Simulation summary

Compound  Space group  System  Functional  Remark  Result
methylated amorphous SiO2 (a model of SiOCH), with 2.8 Si-CH3 and 1.4 OH per nm²  -  triisobutylaluminium adsorbed, 1.45 nm² cell  optB88-vdW//r2SCAN+rVV10  not checked against measurements; crowded by its periodic images; one patch of a glass that a learned potential made; the slab may have a lower form  molecular adsorption energy (negative if bound) -1.57 eV
the gas-phase dissociative ionization e⁻ + Te(vinyl)Cl → TeCl⁺ + C2H3 + 2 e⁻  -  -  r2SCAN-D4//ωB97X-D3(BJ)  not checked against measurements  thermochemical threshold energy at 0 K 11.24 eV
glassy Ga2O3  -  Ga atom (with a share of the trapped electrons; neighbours O at 1.97, 1.99, 1.99, 2.11 and 2.24 Å; nearest metal Ga at 2.67 Å; 1.61 Å from the defect) at an O vacancy (charge 0; the missing O was bonded to 3 Ga; nearest metals Ga at 1.5 Å, Ga at 1.6 Å, Ga at 2.2 Å, Ga at 3.4 Å and Ga at 3.5 Å)  HSE06 on r2SCAN geometries  such values missed their lab check; a learned potential made the glass; the sign means little, as η is near 1  quadrupole coupling C_Q of ⁷¹Ga -11.9 MHz; field-gradient asymmetry η 0.90
amorphous InGaZnO4 of low density (4.75 g/cm³)  -  O atom (bonded to 2 In and 1 Ga at 1.82 to 2.22 Å) (the lower in coupling of 2 such), defect-free, quenched sample 2  DFT (r2SCAN)  such values missed their lab check; a learned potential made the glass; the sign means little, as η is near 1  quadrupole coupling C_Q of ¹⁷O -3.47 MHz; field-gradient asymmetry η 0.97
Ge-substituted GaAs (F-43m, 1.56% Ge occupancy on the As site, 3.4×10²⁰ cm⁻³)  -  periodic array of neutral dopants, at the undoped r2SCAN lattice, no spin-orbit coupling  TASK on r2SCAN geometries  the same calculation in HSE06 missed its lab check  calculated change in the band gap on doping (between the host-like band edges) -0.052 eV
3C-SiC  F-43m  F on C's site, 3C polytype, charge +2, spin 1/2, about C3v symmetry, nucleus: Si with 1 F at 1.82 Å and 3 C at 1.83 Å, 3.54 Å from the atom with the most spin  hybrid DFT (HSE06)  probably depends on the cell's size; the isotropic part lacks core polarization  principal ²⁹Si hyperfine value (smallest in size) -1.71 MHz; principal ²⁹Si hyperfine value (middle in size) -1.71 MHz; principal ²⁹Si hyperfine value (largest in size) -18.0 MHz
the reaction CH2CHCH2* → CH2CHCH* + H* on Al/Ir-terminated IrAl(110)  -  -  rev-vdW-DF2  -  C-H distance in the transition state (breaking bond) 1.45 Å; magnitude of the transition state's imaginary frequency (rigid slab) 703 cm-1; net Bader charge on the adsorbate in the transition state -0.45 e; zero-point correction to the forward barrier -0.16 eV
romarchite (SnO)  -  vacancy–vacancy complex (Va_O–Va_O), charge 0  DFT (r2SCAN)  such values missed their lab check  initial-state O 1s binding-energy shift from the perfect crystal (one atom 2.9 Å from the defect's centre) 0.05 eV; initial-state O 1s binding-energy shift from the perfect crystal (mean over 3 atoms 3.0 Å from the defect's centre) 0.04 eV; initial-state O 1s binding-energy shift from the perfect crystal (mean over 2 atoms 4.0 Å from the defect's centre) 0.14 eV; initial-state O 1s binding-energy shift from the perfect crystal (mean over 2 atoms 4.8 Å from the defect's centre) 0.06 eV; initial-state O 1s binding-energy shift from the perfect crystal (mean over 2 atoms 4.9 Å from the defect's centre) 0.07 eV
H in place of O at the 180° domain wall on (100) in polar orthorhombic (Pca21) HfO2  -  with the tetragonal pattern reversed and the polar layers in register, charge +1, defect at (0.25, 0.75, 0.25) of the non-polar parent's cell, 3-fold O site, one defect per 51 Å² of wall  r2SCAN+rVV10  not checked against measurements; uncorrected for its images' field, which can attract the wall  size of its energy difference between the two domains 0.000 eV
gas-phase electron-impact dissociative ionization SiCl(OH)2 + e⁻ → OH⁺ + SiCl(OH) + 2e⁻  -  -  B2GP-PLYP-D3(BJ)//ωB97X-D3(BJ)  not checked against measurements  thermochemical threshold energy at 0 K 16.38 eV
the gas-phase reaction Rh(acac)3 + NH3 → Rh(NH2)(acac)2 + Hacac  -  acac: acetylacetonato  ωB97M-V//PBE0-D3(BJ)  not checked against measurements; the saddle lies below the separated products; a lower saddle may have been missed; the barrier from the reactants' complex may be much higher  activation enthalpy at 298 K (one step, from separated reactants) 103.1 kJ/mol; Gibbs energy of activation at 298 K and 1 bar (one step, from separated reactants) 144 kJ/mol; Gibbs energy of activation at 500 K and 1 bar (one step, from separated reactants) 172 kJ/mol; Gibbs energy of activation at 700 K and 1 bar (one step, from separated reactants) 199 kJ/mol
isolated Ni adatom on clean Ta-terminated θ-TaN(0001)  -  -  rev-vdW-DF2  the same calculation in r2SCAN+rVV10 missed its lab check on barriers  hopping diffusion barrier in the easiest direction 0.354 eV
monoclinic As2Se3  -  Sb substituting for As (Sb_As), on the 4e site with 3 Se neighbours at a mean 2.43 Å  r2SCAN+rVV10 with HSE06 band edges  -  only stable charge 0.00 e
reaction BCl2(OH)⁺(g) → BCl(OH)⁺(g) + Cl(g)  -  -  ωB97M-V//ωB97X-D3(BJ)  not checked against measurements  dissociation energy at 0 K 0.93 eV
clean W(110) surface  -  reaction Mo(PhEt)2 → C16H19Mo* + H* (by C-H scission; Mo(PhEt)2 = bis(ethylbenzene)molybdenum) at a full inhibitor layer of acetic acid (bound by AcOH → C2H3O2* + ½ H2; 7.4 per nm²), 1.48 nm² cell  rev-vdW-DF2//r2SCAN+rVV10  not checked against measurements; a structure isn't fully relaxed; from a constrained structure, not a true saddle; the inhibitors move aside, over an unknown barrier  transition-state energy (relative to the separated reactants) 4.72 eV; activation barrier (from the adsorbed state) 5.35 eV; shift of the transition-state energy by the inhibitor (inhibited less uninhibited surface, each at its best site) 7.97 eV
wurtzite AlN  P63mc  vacancy of Al, charge -1, spin 1, about Cs symmetry, nucleus: Al with 4 N at 1.86 to 1.90 Å, 1.89 Å from the atom with the most spin  PBEsol on HSE06 geometries  -  quadrupole coupling eQVzz/h of ²⁷Al -4.30 MHz; net spin on the atom (in its Voronoi cell) 0.005 electrons
gaseous GeH  -  name: germylidyne radical  PBE0-D3(BJ)//ωB97X-D3(BJ)  not checked against measurements  vertical ionization energy 7.83 eV; adiabatic ionization energy 7.84 eV; vertical electron affinity 1.20 eV; adiabatic electron affinity 1.22 eV; anion vertical detachment energy 1.21 eV
interstitial molecular O2 in amorphous indium zinc oxide (In:Zn = 2:1)  -  at a site beside a void where it rests at charge 0 as a triplet O2 molecule, with O bonded to no metal, and O bonded to In at 2.56 Å, Fermi level at the conduction band minimum, against O2 gas  DD-PBE0  a learned potential made the glass; not checked against measurements, and a related check on crystals missed; without dispersion; one site in one model  formation energy (charge 0) 1.43 eV; formation energy (charge -1) 0.97 eV; formation energy (charge -2) 0.22 eV
the reaction Pt(CH3)2(cod)(g) + SiH4(g) → PtSi(s) + 5 C2H2(g) + 6 H2(g)  -  cod: 1,5-cyclooctadiene  optB88-vdW//rev-vdW-DF2  this method missed its lab check, putting depositions too far uphill  electronic reaction energy 10.92 eV; reaction free energy with each gas at 1 bar (200 °C) 3.37 eV; reaction free energy with each gas at 1 bar (300 °C) 2.08 eV; reaction free energy with each gas at 1 bar (400 °C) 0.76 eV
bcc Mo(111) under a thin melt-quenched SiO2 layer  -  layer of 39 atoms per nm², mean of 2 samples, 155 Å² surface cell  DFT (r2SCAN)  not checked against measurements; a learned potential made the layer  fraction of reflected electrons that keep their in-plane wavevector 0.53; fraction of electrons reflected into another band 0.50
F⁻ + AlI2⁺ ion-pair channel of gas-phase AlFI2 under electron impact  -  -  r2SCAN-D4//ωB97X-D3(BJ)  not checked against measurements  thermochemical threshold energy at 0 K 10.32 eV
hydroxylated m-HfO2(-111) surface (OH coverage: 2.3 nm⁻² terminal, 2.3 nm⁻² bridging)  -  band of the skeletal bend at C bonded to Mo and O (mixed with the skeletal bend at Mo bonded to five C and O; the 2nd highest in wavenumber of 3 such; one mode per cell) at the reacting site after the step Mo(CO)6 → Mo(CO)5* + CO, 1.3 nm² cell  r2SCAN+rVV10  not checked against measurements; the product may have lower forms  infrared intensity (per cell, field normal to the surface) 7.2 km/mol
Br⁻ + BClBr⁺ ion-pair channel of gas-phase BClBr2 under electron impact  -  -  ωB97M-V//ωB97X-D3(BJ)  not checked against measurements  thermochemical threshold energy at 0 K 8.13 eV
the reaction Ti(C6H6)2* → Ti(C6H6)* + C6H6* on Si-terminated C54-TiSi2(111) precovered with 17.6 Si per nm²  -  1.82 nm² cell  RPBE//rev-vdW-DF2  the layer is metastable; DFT didn't follow the whole path; the reactant is unbound in this method, so this means little  activation barrier from the adsorbed reactant 0.65 eV